Calculated properties

Calculations on monoclinic SnIrO4 (P2_1/c) with DFT (r2SCAN) yield a modulus of elasticity in shear of 99 GPa and a tensile modulus of 261 GPa.
With r2SCAN+D4, we obtain for the (01-18) surface of Y4N3 (R-3m) a surface energy per unit area of 1.22 J m⁻².
With DFT (r2SCAN), we obtain for a tetragonal ordered Mg0.2Zn0.8Te(312) slab (I-4) an ionization potential (semilocal DFT) of 5.56 eV and an electron affinity (semilocal DFT) of 3.59 eV.
Calculations on Sr16Y8Ta7SbO48 (I4/m) with DFT (r2SCAN) yield an average volume per atom of 14.1 Å³ per atom.
Calculations on orthorhombic TlMgAsO4·6H2O (Pmn2_1) with hybrid DFT (HSE06) yield a calculated smallest direct band-gap energy E_g,dir of 6.06 eV.
Calculations on PbGe3 (P-4m2) with r2SCAN+rVV10 yield a modulus of elasticity in shear of 33 GPa and a tensile modulus of 83 GPa.
With r2SCAN, against HSE06's band edges, we obtain for the aluminum interstitial (Al_{i}) in orthorhombic MgZn2S3 (Cmc2_1) a defect donor level below the conduction band edge of 0.81 eV, an acceptor charge transition level referenced to the VBM of 3.05 eV and a deepest defect level measured from the nearest band edge of 1.69 eV.
With r2SCAN+rVV10, we obtain for tetragonal Th4PdAg (I422) a formation energy per atom of -0.27 eV/atom.
Calculations on Pt12Si5 (I4/m) with DFT (r2SCAN) yield an average volume per atom of 14.8 Å³ per atom.
Calculations on a hexagonal Sc4InN3(10-11) slab (P6_3/mmc) with DFT (r2SCAN) yield a surface energy per unit area of 1.58 J m⁻².
Calculations on Zn2AuAlS4 (I-42m) with DFT (r2SCAN) yield an average volume per atom of 20.2 Å³ per atom.
Calculations on cubic Pt6ZnSb (Fm-3m) with DFT (r2SCAN) yield a magnetic moment per atom of 0.00 Bohr magnetons per atom.
Calculations on spinel Y2MgTe4 with r2SCAN+rVV10 yield a formation energy per atom of -1.49 eV/atom.
Calculations on tetragonal Hf4CN (I4_1md) (spin-unpolarized) with DFT (r2SCAN) yield a ρ of 12.95 g/cm³, a cohesive energy E_c of 7.35 eV/atom and a density of states at the Fermi energy of 0.424 per eV per atom.
Calculations on a tetragonal Sc4ZrN4(001) slab (I4/m) with r2SCAN+rVV10 yield an electron work function of 2.71 eV.
With DFT (r2SCAN), we obtain for orthorhombic Ca3Ga3Al (Imm2) a formation energy per atom of -0.49 eV/atom.
Calculations on tetragonal K2C2 (potassium carbide) (I4_1/acd) with r2SCAN+rVV10 yield a modulus of elasticity in shear of 9 GPa and a tensile modulus of 23 GPa.
With hybrid DFT (HSE06), we obtain for cubic Cd6SnO8 (Fm-3m) a calculated smallest direct band-gap energy E_g,dir of 1.44 eV.
Calculations on monoclinic Mn2Zn5 (C2/c) with DFT (r2SCAN) yield an average volume per atom of 14.1 Å³ per atom.
With r2SCAN+rVV10, we obtain for Lu4BiP3 (I4/mmm) a compression modulus of 85 GPa.
Calculations on cubic Cd15NiO16 (Im-3m) with hybrid DFT (HSE06) yield a calculated band gap of 0.92 eV.
With hybrid DFT (HSE06), we obtain for CuC2N4H3 (P21/c) a calculated band gap of 3.84 eV.
Calculations on orthorhombic Cu2CdGeTe2S2 (Fmm2) (carriers: holes) with HSE06 with spin-orbit coupling where it matters, averaged at 300 K, over all directions yield a direction-averaged hole mass from HSE06 of 0.45 m₀.
With r2SCAN+rVV10, we obtain for monoclinic KSn(C2O4)F (P2_1/c) a magnetic moment per atom of 0.00 Bohr magnetons per atom.
Calculations on the (100) surface of SrLa2Se4 (I-42d) with the study of adsorption in HSE06 (starting from r2SCAN+rVV10's structures) yield a ΔE_ads(CO) at the HSE06 level of -0.23 eV.
With DFT (r2SCAN), we obtain for a neutral Ga vacancy in SrAu2Ga2 (P4/nmm) a change in net magnetic moment per vacancy of 0.00 Bohr magnetons.
Calculations on tetragonal Pu2Pd2In (P4/mbm) with DFT (r2SCAN) yield a max. atomic moment of 4.90 Bohr magnetons, a saturation magnetization of 0.00 T, an absolute spin polarisation at the Fermi level of 0.00 % and a min(E_non-FM) − E_FM of -43 meV per magnetic atom.
Calculations on orthorhombic MnPd2 (Pnma) with DFT (r2SCAN) yield a r2SCAN full-QHA average linear CTE at 300 K of 14.0 ×10⁻⁶ K⁻¹ and a degree of cancellation of the positive thermal expansivity contribution by negative-γ phonon modes at T = 300 K (r2SCAN meta-GGA) of 0.00 %.
Calculations on tetragonal ordered Cd0.8Zn0.2S (I-4) with the study of doping limits (r2SCAN, against HSE06's band edges) yield a p-type doping limit above the VBM of 0.00 eV and an n-type doping limit (E_CBM − E_F) of -0.75 eV.
With the study of a defect in HSE06 (with r2SCAN's lattice and size correction), we obtain for an oxygen vacancy (VO) in ceria (CeO2) a distance of the deepest anion-vacancy transition level from the closest band edge in HSE06 of 0.50 eV.
Calculations on an orthorhombic ThAuAl2(112) slab (Cmcm) with DFT (r2SCAN) yield an electron work function of 3.85 eV.
With RPBE, we obtain for an orthorhombic AgAu2InSb2(100) slab (Cmcm) (remark: relaxed again to a volume 8% larger than its try's) an adsorption energy of atomic hydrogen at the GGA-RPBE level of 0.31 eV, an adsorption energy of atomic sulfur at the GGA-RPBE level of 0.10 eV and a RPBE adsorption energy difference E_ads(H) − E_ads(S) of 0.21 eV.